Calculated properties

monoclinic Mo2Re2SSe7 in Cm, monoclinic by LDA => average DOS within approximately ±0.4 eV of the Fermi level 0.200 states/eV per atom
Y2Mo2O7 pyrochlore, +1.6% uniaxial strain along [001], other dimensions held by r²SCAN => average DOS within approximately ±0.4 eV of the Fermi level 0.224 states/eV per atom, spin polarization near the Fermi level 99.98 %, highest spin magnetic moment among all atomic sites 1.768 μB, elastic strain energy 2.920 meV/atom, uniaxial stress (+ tensile, − compressive) 5.150 GPa
rhombohedral Ta7Co6 in R-3m, rhombohedral by MVS => average DOS within approximately ±0.4 eV of the Fermi level 1.033 states/eV per atom
rhombohedral Ta8NiC4S8 in R-3m, rhombohedral, +1% biaxial strain in the (0001) plane, other dimensions held by PBEsol => average DOS within approximately ±0.4 eV of the Fermi level 0.336 states/eV per atom, spin polarization near the Fermi level -9.42 %, highest spin magnetic moment among all atomic sites 0.586 μB, elastic strain energy 3.280 meV/atom, average in-plane normal stress (+ tensile, − compressive) 3.611 GPa
tetragonal Co7GeSi6 in P4/mmm, tetragonal by vdW-DF2 => average DOS within approximately ±0.4 eV of the Fermi level 0.640 states/eV per atom, spin polarization near the Fermi level -25.70 %, highest spin magnetic moment among all atomic sites 0.526 μB
rhombohedral CaY3Al8 in R3m, rhombohedral by WC => average DOS within approximately ±0.4 eV of the Fermi level 0.546 states/eV per atom
FeCo9Ni2 in P3m1 by LDA => average DOS within approximately ±0.4 eV of the Fermi level 1.232 states/eV per atom, spin polarization near the Fermi level -26.31 %, highest spin magnetic moment among all atomic sites 1.991 μB
CrAu6In in P4/mmm, spins ferromagnetic by r²SCAN => average DOS within approximately ±0.4 eV of the Fermi level 0.374 states/eV per atom, spin polarization near the Fermi level 6.21 %, highest spin magnetic moment among all atomic sites 3.969 μB
tetragonal Sc2Pd9Ga in P4/mmm, tetragonal by PBEsol => average DOS within approximately ±0.4 eV of the Fermi level 0.661 states/eV per atom, G_VRH 62.93 GPa, Hill-averaged Young's modulus 168.5 GPa, elastic constant C11 223.0 GPa, elastic constant C12 146.2 GPa, elastic constant C13 152.8 GPa
tetragonal ZrTiMn2Co2 in P-4m2, tetragonal by LDA => average DOS within approximately ±0.4 eV of the Fermi level 1.411 states/eV per atom, spin polarization near the Fermi level -2.71 %, highest spin magnetic moment among all atomic sites 0.384 μB
orthorhombic Ti12HfIn3 in Imm2, orthorhombic, at 6 GPa by r²SCAN => average DOS within approximately ±0.4 eV of the Fermi level 1.021 states/eV per atom
orthorhombic MnFe8Pd2Ni in Pmm2, orthorhombic, -1.2% uniaxial strain along [001] by HISS => average DOS within approximately ±0.4 eV of the Fermi level 0.257 states/eV per atom, spin polarization near the Fermi level -35.38 %, highest spin magnetic moment among all atomic sites 3.790 μB
Ti2NbMoS8 in Pmm2 by r²SCAN => average DOS within approximately ±0.4 eV of the Fermi level 0.373 states/eV per atom
rhombohedral As8Te3 in R-3m, rhombohedral, -3% biaxial strain in the (0001) plane by BEEF-vdW => average DOS within approximately ±0.4 eV of the Fermi level 0.236 states/eV per atom
cubic AgCr4MnSe8 in F-43m, cubic, -1.6% biaxial strain in the (001) plane by v2-sregTM => average DOS within approximately ±0.4 eV of the Fermi level 0.246 states/eV per atom, spin polarization near the Fermi level 86.49 %, highest spin magnetic moment among all atomic sites 4.075 μB
monoclinic Fe5Te8 in C2/m, monoclinic, on the lattice of V5Te8 by r²SCAN => average DOS within approximately ±0.4 eV of the Fermi level 0.674 states/eV per atom, spin polarization near the Fermi level -10.36 %, highest spin magnetic moment among all atomic sites 2.813 μB
hexagonal Mn3S2Se in P6_3mc, hexagonal by LDA => average DOS within approximately ±0.4 eV of the Fermi level 0.680 states/eV per atom, spin polarization near the Fermi level -58.53 %, highest spin magnetic moment among all atomic sites 4.294 μB
tetragonal URh2Ge2 in I4/mmm, tetragonal by r²SCAN => average DOS within approximately ±0.4 eV of the Fermi level 0.768 states/eV per atom, spin polarization near the Fermi level 25.91 %, highest spin magnetic moment among all atomic sites 2.482 μB
tetragonal Sr2PtAuZn12 in I4/mmm, tetragonal by r²SCAN => average DOS within approximately ±0.4 eV of the Fermi level 0.423 states/eV per atom, G_VRH 10.66 GPa, Hill-averaged Young's modulus 30.37 GPa, elastic constant C11 76.11 GPa, elastic constant C12 60.89 GPa, elastic constant C13 60.93 GPa
orthorhombic Ta2NbW5 in Amm2, orthorhombic by HSE06 => average DOS within approximately ±0.4 eV of the Fermi level 0.470 states/eV per atom
tetragonal Ag5SbO4S in P4/nmm, tetragonal, on the lattice of Ag5SbO4Se by revTPSS => average DOS within approximately ±0.4 eV of the Fermi level 0.147 states/eV per atom
tetragonal VAu6Zn in P4/mmm, tetragonal by PBEsol => average DOS within approximately ±0.4 eV of the Fermi level 0.632 states/eV per atom, highest spin magnetic moment among all atomic sites 2.310 μB
orthorhombic HfRhGe in Pnma, orthorhombic by HISS => average DOS within approximately ±0.4 eV of the Fermi level 0.473 states/eV per atom
ScAuAl in P-62c, -1.6% biaxial strain in the (10-10) plane by AM05 => average DOS within approximately ±0.4 eV of the Fermi level 0.433 states/eV per atom